First-principles data

crystal & system & functional & remark & result \\
\hline
cyclo[CH(SiH)CHCHCHCH] adsorbed on Ni/Si-terminated NiSi(010) (axes b < a < c) & - & rev-vdW-DF2 & - & longest C–C bond in the adsorbed species 1.55 Å \\
cyclo[CH$_{2}$CH$_{2}$CH$_{2}$CH$_{2}$CH$_{2}$](ads) on Ru(0001) & - & rev-vdW-DF2 & - & longest C–C bond in the adsorbed species 1.54 Å \\
SiCl$_{2}$OC(CH$_{3}$)(CHC(CH$_{3}$)(O)) adsorbate on the Si-terminated (111) surface of CoSi$_{2}$ & - & rev-vdW-DF2 & - & longest C–C bond in the adsorbed species 1.52 Å; longest intra-adsorbate C-O bond length 1.44 Å; O–Si bond distance in the adsorbate 1.66 Å; longest intra-adsorbate Si-Cl bond length 2.22 Å \\
ring fragment cyclo[CH$_{2}$CH$_{2}$CH$_{2}$CHCH] adsorbed on the Al-terminated Al$_{3}$Ti(110) facet & - & rev-vdW-DF2 & - & longest C–C bond in the adsorbed species 1.55 Å \\
Al(C$_{2}$H$_{5}$)$_{2}$Br adsorbed on the (110) facet of Al$_{3}$Ta with Al as the terminating layer & - & rev-vdW-DF2 & some starts fell apart, so it may be short-lived & longest C–C bond in the adsorbed species 1.54 Å \\
Co(acac)2 adsorbed on Al/Co-terminated CoAl(110) precovered with 5.0 CH3 per nm² & 1.6 nm² cell, acac: acetylacetonate & rev-vdW-DF2 & - & longest C–C bond in the adsorbed species 1.50 Å; Co–O bond distance in the adsorbate 1.84 Å; C–O bond distance in the adsorbate 1.29 Å \\
BHOC(CF$_{3}$)(CHC(CF$_{3}$)(O))(ads) on Cu(111) & - & rev-vdW-DF2 & - & longest C–C bond in the adsorbed species 1.53 Å; longest intra-adsorbate C-F bond length 1.36 Å \\
Al(hfac)Cl2 adsorbed on Al-terminated θ-CuAl2(001) & hfac: hexafluoroacetylacetonate & rev-vdW-DF2 & - & longest C–C bond in the adsorbed species 1.52 Å; longest intra-adsorbate C-F bond length 1.36 Å \\
Co(CH2CHCH2)(CO) adsorbed on Co/Si-terminated CoSi(100) & - & rev-vdW-DF2 & - & longest C–C bond in the adsorbed species 1.52 Å; C–H bond distance in the adsorbate 1.16 Å; C–O bond distance in the adsorbate 1.18 Å \\